harmonic transition-state theory on optB88-vdW//rev-vdW-DF2 gives (CH3)2NNH2* → N(CH3)2* + NH2* on CH2CHCH2-precovered Ir(111) (2.9 CH2CHCH2/nm²) (1.03 nm² cell) (remark: the same calculation in rev-vdW-DF2 missed its lab check on clean surfaces' barriers; the layer rearranges into a higher form than its reference, and a lower one may exist; may be too fast, as any rise to the separated fragments isn't counted) a log10 of the forward rate coefficient in s⁻¹ at 200 °C of 10.9, a log10 of the forward rate coefficient in s⁻¹ at 300 °C of 11.3 and a log10 of the forward rate coefficient in s⁻¹ at 400 °C of 11.5.
a mean-field microkinetic model on r2SCAN+rVV10//rev-vdW-DF2 (worse than guessing on published processes) gives thermal ALD, film: MoSi2, starting surface: tetragonal MoSi2(112), Si-terminated, pulse sequence: MoF5, SiCl4, H2 (doses: 10 Pa for 2 s then 100 Pa for 10 s then 100 Pa for 10 s, with 5 s purges) (remark: this model missed its lab check; growth from the precursor alone may be false; saturation is unsure, as dense layers rebuild the surface; no growth of MoSi2; that may be false, as this functional puts deposition too far uphill; a gap in growth may be false, as a full layer can jam in the model) a net growth per cycle (GPC) of Mo at 300 °C of 0.00 atoms/nm² and a net growth per cycle (GPC) of Si at 300 °C of -0.0081 atoms/nm².
HSE06//r2SCAN+rVV10 gives the removal of one surface atom as H2O(g) on amorphous HfO2 with 6.7 OH per nm², after adsorbing 0.8 HF per nm² (1.20 nm² cell) (remark: not checked against measurements; a rebuilt layer, which a real surface needn't reach; an upper bound; one patch of a glass that a learned potential made) an energy cost of removal at the easiest site found, with any ligands abstracted from the surface of 1.19 eV.
LC-ωPBE-D3(BJ)/SMD//B3LYP-D4 gives aqueous-phase scission of the germanium–oxygen bond in Ge(OH)3-OGe(OH)3 (a molecular model for GeO2) by HF (4 further explicit waters, etchant at 1 mol/L, associative path) (remark: this method missed its lab check) a ΔG of the reactant complex vs. separated reactants (25 °C) of 18.3 kJ mol⁻¹, a Gibbs energy of activation Δ‡G for TS1 measured from the isolated reactants (formation of the Ge-F bond, 25 °C) of 33.8 kJ mol⁻¹, a free energy of the adduct intermediate relative to the isolated reactants at 25 °C of 16.3 kJ mol⁻¹, a free energy of the second transition state (Ge–O bond breaking and hydrogen transfer) with respect to the isolated reactants at 25 °C of 40.7 kJ mol⁻¹ and a product-complex free energy at 25 °C, referenced to the free reactants of 14.5 kJ mol⁻¹.
PBEsol predicts that Lu-doped polar orthorhombic Hf0.5Zr0.5O2 (Pca2₁) with Lu on 6.25% of cation sites and charge-compensating vacancies on 1.56% of O sites ((001) film at +2% biaxial strain, one quasi-random Hf15Zr15Lu2O63 cell, lowest unconstrained path found for polarization reversal in 32 formula units) (remark: not checked against measurements; the path passes a structure below both polar states) has a ferroelectric switching barrier of 10.6 meV per formula unit.
r2SCAN ΔSCF predicts that the O–Sn complex (O_{As}–Sn_{Ga}) in zinc blende GaAs (charge 0, atom: As with 3 Ga at 2.43 to 2.44 Å and 1 Sn at 2.67 Å, 2.7 Å from the defect) (remark: such values missed their lab check; one k-point can split like atoms by about 0.3 eV) has an As 3d core-level shift (CLS) referenced to the ideal bulk crystal of -0.16 eV, an initial-state As 3d binding-energy shift with respect to the pristine crystal of -0.10 eV and a final-state term of the As 3d CLS (referenced to the defect-free bulk) of -0.06 eV.
rev-vdW-DF2 predicts that the elementary step MoI4* → MoI3* + I* on Mo3Si(110) (Si termination) with CH3 pre-adsorbed at 7.4 per nm² (1.35 nm² cell) (remark: this method missed its lab check on clean surfaces' barriers; the layer has a lower arrangement that the search missed; the layer rearranges into a higher form than its reference, and a lower one may exist; any barrier to entering the layer is left out; only an estimate, as no saddle converged) has an apparent activation energy relative to the gas-phase reactant of 0.09 eV.
r2SCAN gives v_{In}-mediated Sc_{In} diffusion in bixbyite In2O3 (path: the lowest for long-range travel, charge -3) (remark: not checked against measurements) a migration energy of 2.27 eV.
HSE06 predicts that Ru on the In site in ordered In0.5Al0.5P (P-4m2, tetragonal) (remark: less sure for a partly filled d or f shell; a charge may not be stable) has a (2−/−) defect level above the top of the valence band of 2.04 eV and a (2−/−) defect level below the bottom of the conduction band of 0.23 eV.
PBEsol on HSE06 geometries gives the Ga–La complex (Ga_{Hf}–La_{Hf}) in ordered Hf0.5Zr0.5O2 (Pc, monoclinic) (polar orthorhombic phase, Hf and Zr in alternate (001) planes, charge -1, spin 1/2, about C1 symmetry, nucleus: Ga with 4 O at 1.88 to 1.93 Å, part of the defect, 2.81 Å from the atom with the most spin) (remark: this charge is never the stable one; the isotropic part lacks core polarization) a Fermi contact term for ⁶⁹Ga of -33.1 MHz and a ⁶⁹Ga anisotropic hyperfine parameter b (A∥ = a + 2b) of -0.39 MHz.
HSE06 gives N on S's site next to Ta on W's site in 2H-WS2 (P63/mmc) (2H polytype, at the measured lattice, charge -1, Cs symmetry, local vibrational mode: the 3rd highest of 4) an ω_harm of 571 cm⁻¹.
r2SCAN predicts that a vacancy of O next to a vacancy of O in α-Al2O3 (R-3c) (net spin 0 μB at charge +2 and 1 μB at charge +1) (remark: such values missed their lab check) has a luminescence band width at 0 K for capture of an electron by the defect with charge +2 of 0.67 eV and an emission linewidth at 0 K for hole capture by the +1 charge state of 0.67 eV.